DFT results

compound, symmetry, case, method, result
monoclinic TaSe3, P21/m, -, optB86b-vdW, density 8.05 g/cm³; formation energy ΔEcp relative to the most competing phases 27 meV atom⁻¹; electronic DOS g(EF) 0.32 per eV per atom
hexagonal AuZn2, P-62m, -, "a learned potential, on a structure that the potential relaxed and DFT didn't", "V_MLIP (MLIP-relaxed geometry, not DFT-relaxed) 15.42 Å³ per atom; formation energy from a machine-learning potential on its own relaxed structure without DFT relaxation -0.203 eV atom⁻¹; MLIP energy above competing phases (MLIP-relaxed structure, no DFT relaxation) 31 meV atom⁻¹"
tetragonal BiZr2O2 (001) surface, I4/mmm, -, DFT (r2SCAN), γ_surf 0.9 J m-2
hexagonal Bi2Ta3S6, P63/mcm, -, DFT (r2SCAN), average volume per atom 23 Å³ per atom
monoclinic Zr2CO, C2/c, -, DFT (r2SCAN), "ħω_p (r²SCAN) 4.98 eV; electrical resistivity of a square nanowire 8 nm wide at 300 K (r2SCAN) 26.7 μΩ·cm; resistivity due to phonon scattering at 77 K, calculated with Ziman's formula 2.06 μΩ·cm; Drude mean free time of electrons at 300 K from the r2SCAN functional 8.1 fs; phonon-limited (1/ρ)(dρ/dT) at T = 300 K from r2SCAN 0.429 % per K; maximum-to-minimum directional resistivity ratio from the r²SCAN functional 3.34"
Al2Th2O5S2, I4/mmm, -, DFT (r2SCAN), density 6.46 g/cm³; formation energy ΔEcp relative to the most competing phases 203 meV atom⁻¹; crystal binding energy relative to isolated atoms 6.69 eV atom⁻¹
Zn2SiO4 phase II, -, temperature: 300, DFT (r2SCAN), "κL along the highest-κ direction at 300 K (r2SCAN, BTE) 11.12 W/m-K; isotopically pure average lattice thermal conductivity at 300 K (r2SCAN, BTE) 10.82 W/m-K; Γ_4ph/Γ_total of heat-carrying phonons at 300 K (r2SCAN, BTE) 5.8 %; Λ at κ_cum/κL = 0.5 (r2SCAN phonon BTE, 300 K) 82.0 nm; κL along a at 300 K (BTE, r2SCAN) 10.28 W/m-K; lattice thermal conductivity along the b axis at 300 K (BTE, r2SCAN) 10.28 W/m-K"
ZnGa2SiN4, Pmn21, -, DFT (r2SCAN), average volume per atom 11 Å³ per atom